Calculated properties

PBEsol on HSE06 geometries run on beta-Si3N4 (space group P63/m), Re on Si's site, charge 0, spin 1/2, about Cs symmetry finished: N↑ − N↓ summed over all N atoms = 0.31 electrons, N↑ − N↓ summed over all Re atoms = 0.64 electrons, N↑ − N↓ summed over all Si atoms = 0.06 electrons